Computed values

[r2SCAN meta-GGA] Be2RuNi2Zr (space group No. 65): −ΔE for reaction with Mg(s) = 0.00 eV per Mg atom, first-stage gravimetric Mg uptake capacity = 0.0 %
[r2SCAN+rVV10] cubic GaAs(110) on top of tetragonal Sm2O2Te(103): work of separation per unit area = 0.664 J m⁻², minimum atom–atom distance between film and substrate = 1.96 Å, interfacial dipole energy = 1.02 eV
[HSE06 + SOC] Ge/AlAs0.375P0.625 on Ge(110) (remark: this method failed a lab check: barrier for electrons): conduction band step from the first layer to the second layer = -0.166 eV
[r2SCAN+rVV10] BaCd2P2 (space group P-3m1): atomic volume = 25 Å³/atom
[r2SCAN+rVV10 with HSE06 band edges] trigonal MgBr2(0001)/TiO2(110) (P4_2/mnm) junction: valence band step from the substrate to the film = 0.162 eV, conduction band step from the substrate to the film = 2.25 eV
[r2SCAN+rVV10] cubic NiO(100) on top of cubic C(100): minimum atom–atom distance between film and substrate = 1.43 Å
[G0W0 with spin-orbit coupling] ZrHf3YCa2LiO12 (space group No. 76): calculated band gap Eg = 6.7 eV
[r2SCAN meta-GGA] NiHf6Ge2 (space group No. 189): crystal density = 12.42 g cm⁻³, atomization energy per atom = 6.18 eV atom⁻¹, density of states at the Fermi level = 0.743 per eV per atom
[r2SCAN+rVV10 with HSE06 band edges] cubic SrF2(110)/hexagonal CaIn2P2(10-10) junction, coincidence cell 2: valence band step from the substrate to the film = -6.84 eV, conduction band step from the substrate to the film = 1.09 eV
[r2SCAN meta-GGA] AgAu8In2 (space group Immm): net magnetic moment μ = 0.0 μB per atom
[r2SCAN meta-GGA] TaTi3O (space group No. 221): compression modulus = 180 GPa
[r2SCAN meta-GGA] NiCo3 (space group No. 51): modulus of elasticity in shear = 107 GPa, modulus of elasticity in tension = 277 GPa